According to r²SCAN, Fe4Ir3 [C2/m, monoclinic] has a mean energy of a set of vacancies of 1.43 eV.
At the r²SCAN+rVV10 level, Nb2IrTe6 [P-31m, trigonal] shows an energy of formation of -0.34 eV/atom.
According to r²SCAN, Mn3Co4Si [R-3m, rhombohedral] has a net moment of 1.62 μB/atom.
At the r²SCAN level, InIrO4 [P21/c] shows an elongation of the equilibrium shape of 1.42, a flatness of the equilibrium shape of 1.023, a share of the equilibrium shape on its main form of face of 56 %, a mean surface energy of the equilibrium shape of 1.31 J/m², a formation energy of a 5 nm particle of -1.093 eV per atom and a sphericity of the equilibrium shape of 0.88.
According to r²SCAN, the Sc2NiIr5B2(211) surface [P4/mbm, tetragonal] (no spin) has a surface energy of 2.35 J/m2.
At the r²SCAN level, Li3MnCr2O6 [P-1, triclinic] shows a bulk modulus of 127 GPa.
At the r²SCAN+rVV10 level, the Ba3Al3N5(10-1) surface [P-1, triclinic] (atoms: as cut) shows a semilocal ionisation energy of 2.51 eV and a semilocal electron affinity of 0.44 eV.
At the r²SCAN level, Ag2MgGeSe2S2 [C2, monoclinic] shows a calculated band gap of 0.97 eV.